Calculated properties

Mn2Fe3Ni3 (space group Pmm2) | r²SCAN | modulus of elasticity in shear 69 GPa | elastic modulus (E) 181 GPa
CsGeI3 (space group R3m) | r²SCAN+rVV10 (remark: without LO-TO splitting) | highest-frequency Γ mode without LO–TO splitting 133 cm^-1
triclinic Y3Cu8MgO16 (yttrium copper magnesium oxide) (space group P1) | r²SCAN+U | theoretical density 5.91 g cm⁻³ | energy relative to competing phases 30 meV per atom
ε-SnCu3 (space group Pmmn) | r²SCAN | rms electron velocity at the Fermi level 10.87 10⁵ m/s | ωp,a 7.70 eV | plasma energy along the b direction 7.40 eV | Drude plasma frequency for E ∥ c 7.19 eV